DFT results

formula; symmetry; theory; result
UFe2B6; #71; r²SCAN; DOS at the Fermi level (SOC included) 0.54 per eV per atom
Pd5GaTe; #123; r²SCAN; DOS at the Fermi level (SOC included) 0.48 per eV per atom
Ti3Rh2Pt; #65; r²SCAN; "DOS at the Fermi level (SOC included) 0.85 per eV per atom; binding energy per atom relative to free atoms (SOC included) 5.78 eV per atom"
PuOs2; Fd-3m; r²SCAN; DOS at the Fermi level (SOC included) 1.48 per eV per atom
LiIrGe; P4/nmm; r²SCAN; DOS at the Fermi level (SOC included) 0.22 per eV per atom
Hf2Cr3Si4; #14; r²SCAN; "DOS at the Fermi level (SOC included) 0.31 per eV per atom; binding energy per atom relative to free atoms (SOC included) 5.09 eV per atom"
CoTi4Te4; Ibam; r2SCAN+rVV10; DOS at the Fermi level (SOC included) 0.44 per eV per atom
Ba3Ag9Au2; #71; r²SCAN; DOS at the Fermi level (SOC included) 0.32 per eV per atom